a-InZnO (In:Zn = 5:1), In atom (neighbours O at 2.12, 2.17, 2.18, 2.22 and 2.38 Å; H at 1.95 Å; nearest metal In at 3.06 Å; 1.92 Å from the defect) at an O vacancy holding one H (charge +1; as H on metal; the missing O was bonded to 3 In; nearest metals In at 1.9 Å, In at 2.0 Å, In at 2.1 Å, In at 3.6 Å and In at 3.7 Å) / HSE06 on r²SCAN geometries (remark: such values missed their lab check, which had only other elements; a learned potential made the glass) / quadrupole coupling C_Q of ¹¹⁵In: 184 MHz / field-gradient asymmetry η: 0.20